Within DFT-r2SCAN, Mo3Ta3C in Cm is found to have a density of 13.27 g/cm³, an energy above competing phases of 63 meV/atom, a cohesive energy of 7.23 eV/atom and a states at Fermi level of 0.46 per eV per atom.
Within DFT-r2SCAN, HfCo2Si2 in I4/mmm (no spin) is found to have a density of 8.96 g/cm³, a cohesive energy of 5.72 eV/atom and a states at Fermi level of 0.404 per eV per atom.
Within DFT-r2SCAN, Ga2CuSi2 in Cmcm is found to have a density of 4.83 g/cm³, an energy above competing phases of 39 meV/atom, a cohesive energy of 3.80 eV/atom and a states at Fermi level of 0.20 per eV per atom.
BeB2O4 in Cc was studied in DFT-r2SCAN, where its density equals 3.15 g/cm³, its energy above competing phases equals 21 meV/atom and its cohesive energy equals 6.62 eV/atom.
LiCoO2 in Pna21 was studied in r²SCAN+U, where its density equals 3.77 g/cm³ and its energy above competing phases equals 152 meV/atom. As measured, LiCoO2 (layered, R-3m) has a density of 5.1 g/cm³ (theoretical density).
Within r²SCAN+rVV10, AlInCuTe4 in P21 is found to have a density of 5.49 g/cm³, an energy above competing phases of 17 meV/atom and a cohesive energy of 3.30 eV/atom.
MgHBO2 in C2 was studied in r²SCAN+rVV10, where its density equals 1.52 g/cm³, its energy above competing phases equals 118 meV/atom and its cohesive energy equals 5.29 eV/atom.
Within DFT-r2SCAN, MoTi2Te4 in P21/m is found to have a density of 6.71 g/cm³, a cohesive energy of 4.04 eV/atom and a states at Fermi level of 0.324 per eV per atom.
TiFeNiAgO5 in Pmn21 was studied in r²SCAN+U, where its density equals 5.44 g/cm³.
Within r²SCAN+U, TcVTi4BaNaO14 in R3 is found to have a density of 4.83 g/cm³.
Ga2Zn2O5 in Cmc21 was studied in DFT-r2SCAN, where its density equals 6.18 g/cm³, its energy above competing phases equals 47 meV/atom and its cohesive energy equals 4.42 eV/atom.
NbScNi2O6 in R3 was studied in r²SCAN+U, where its density equals 5.35 g/cm³ and its energy above competing phases equals 76 meV/atom.